| crystal | case | functional | remark | adsorption energy E_ads (negative = exothermic) [eV] |
|---|---|---|---|---|
| SiH2 adsorbed on bare Ge(100), with buckled dimers (p(2×2)) | coverage 0.78 per nm², intact | rev-vdW-DF2//r²SCAN+rVV10 | the same calculation in r2SCAN+rVV10 missed its lab check | -2.66 |
| NH3 on hydroxylated α-cristobalite SiO2(101) with 4.9 Q3 silanols per nm² | coverage 0.61 per nm², intact | HSE06-D3//r²SCAN+rVV10 | the same calculation in r2SCAN+rVV10 missed its lab check | -0.71 |
| MeSH adsorbed on hydroxylated monoclinic ZrO2(-111), with 4.5 bridging OH per nm² | coverage 0.75 per nm², intact | HSE06-D3//r²SCAN+rVV10 | not checked against measurements; at best metastable, as a reacted form is lower in r2SCAN+rVV10 | -0.97 |
| adsorbed BH3 on amorphous HfO2 at an OH coverage of 6.7 groups per nm² | coverage 0.84 per nm², intact | RPBE-D3//r²SCAN+rVV10 | not checked against measurements; one small patch, and a learned potential made the glass; counts from the monomer, though the vapour can be largely dimers | -1.60 |